Calculated properties

orthorhombic In₂Y₃La (110) surface (space group Pmc2₁), 4.7 Å film by HSE12 => density of states within about 0.2 eV of the Fermi level 0.672 states/eV per atom
chalcopyrite CuBSe₂, Cu-site Cr, 1 in 8 by GGA-PBEsol => net spin moment of the cell 5.002 μB, largest spin moment on one atom 3.796 μB
orthorhombic TaSi₃C₄ (space group Amm2), neutral interstitial Li, 32-atom cell by HSE => density of states within about 0.4 eV of the Fermi level 0.194 states/eV per atom
PtSSe (space group Cm), sheet, 2 layers by rVV10 (remark: doubtful) => ionization energy 5.5 eV
orthorhombic AlLu₂LaO₆ (space group Pmn2₁) by SevenNet-0 (machine-learned potential) => lowest optical phonon at the zone centre (negative if imaginary) 18.43 cm⁻¹
barite (BaSO₄), (001) face, 3.6 Å film by HSE => computed smallest direct gap 5.913 eV
tetragonal Ni₅Pt₂Rh (space group I4/mmm) by HISS => computed band gap 0.0 eV
Ti3Se4 (space group P63/m) by GGA-PBEsol => density of states within about 0.4 eV of the Fermi level 0.559 states/eV per atom
monoclinic Nb₃Ta₅N₁₂ (space group Pm) by r2SCAN+SOC (remark: doubtful: the cells may differ in a second way, such as a distortion that only some of them made, so their differences needn't come from the stated change) => density of states within about 0.4 eV of the Fermi level 0.236 states/eV per atom
orthorhombic BaO₂ (space group Cmce), neutral Ba vacancy (site 2 of 2), 24-atom cell by AM05 => net spin moment of the cell 1.999 μB, largest spin moment on one atom 0.210 μB
monoclinic Zn₂Pd₃O₈ (100) surface (space group C2/m), 9.4 Å film by HISS => computed smallest direct gap 4.032 eV
trigonal Pt₂YSrP₂ (112̄0) surface (space group P3̄m1), 6.1 Å film by LDA (remark: doubtful: it includes the strain energy of another functional's geometry) => surface energy 1.6 J/m2
tetragonal GaIr₂LaGe (100) surface (space group P4/nmm), 12.6 Å film by HISS (remark: doubtful: it includes the strain energy of another functional's geometry) => surface energy 1.5 J/m2
tetragonal InAu₂Pd (100) surface (space group I4̄m2), 6.2 Å film by r²SCAN (remark: doubtful) => density of states within about 0.2 eV of the Fermi level 0.419 states/eV per atom
tetragonal FeCd₄OSe₄ (100) surface (space group I4̄), 4.5 Å film by r²SCAN (remark: doubtful: the gap is so narrow that the bands may be crossed or inverted) => computed band gap 0.1 eV
In2Al4P5As (space group P3m1), neutral Al vacancy (site 3 of 4), 48-atom cell by r²SCAN (remark: doubtful: the moment doesn't fit the electron count, so bands are partly filled on this k-mesh) => net spin moment of the cell 1.444 μB, largest spin moment on one atom 0.287 μB
monoclinic AlGa₃Sc₂N₆ (100) surface (space group C2/m), 4.5 Å film by HISS+SOC => electron affinity 2.5 eV
monoclinic BeP₂ (space group C2/c) by HSE => volume 16 Å³/atom
CsCl-type CoSc (110) surface, 13.0 Å film by LDA => largest spin moment on one atom 0.055 μB
monoclinic ZnTlCl₃ (001) surface (space group C2/m), 14.6 Å film by HSE (remark: doubtful: the cell may not be fully relaxed) => ionization energy 7.8 eV
rhombohedral TaTiCN (space group R3m), neutral C vacancy, 28-atom cell, from the pure elements by rSCAN (remark: doubtful: it includes the strain energy of another functional's geometry) => formation energy 1.6 eV
hexagonal Ir₆YGe₃Si (space group P6̄m2), neutral Ir vacancy (12-fold site), 33-atom cell, from the pure elements by SCAN+rVV10 (remark: doubtful: it includes the strain energy of another functional's geometry) => formation energy 1.4 eV
monoclinic HfCu₂Se₃ (space group P2₁/m) by MACE-MPA-0+D3(BJ) (machine-learned potential) => shear modulus (Hill average) 20.21 GPa, Young's modulus (Hill average) 50.97 GPa, Poisson's ratio (Hill average) 0.261
monoclinic Bi₂Sb₂S₃Te₃ (space group Pm), isolated sheet, 2 layers by HSEsol+SOC (remark: doubtful) => ionization energy 5.3 eV
monoclinic In₅RbS₈ (space group C2/m), S-site Se (site 4 of 4), 1 in 16 by GGA-PBEsol => substitution energy 0.3 eV
rhombohedral Ga₂Fe₃ (101̄1) surface (space group R3̄m), 6.7 Å film by GGA-PBEsol => surface energy 2.0 J/m2
tetragonal Pt₄BaSi₄ (space group I4/m), Ba-site Sr, 1 in 4 by GGA-PBEsol => substitution energy 0.0 eV
monoclinic Ag₄Y₄SeS₃Te₄ (space group Cm) by r²SCAN => formation energy -1.3 eV/atom
Nb3S4 (space group P63/m), F substituting for S (6-fold site), 1 in 16 by r2SCAN+D3(BJ)+SOC => substitution energy -0.5 eV
tetragonal RhIr₂Cr (space group I4/mmm) by OFR2 => density of states within about 0.2 eV of the Fermi level 0.940 states/eV per atom, mean Fermi velocity 4.549 10⁵ m/s, spin polarisation near the Fermi level 14.65 %, largest spin moment on one atom 1.615 μB
monoclinic In₃Co₄Mn (space group C2/m) by r²SCAN => computed band gap 0.0 eV
trigonal Al₈YCa₃ (space group P3m1), neutral Al-on-Ca antisite (next to 12 Al, 1 Ca and 3 Y), 36-atom cell by optB88-vdW => density of states within about 0.4 eV of the Fermi level 0.539 states/eV per atom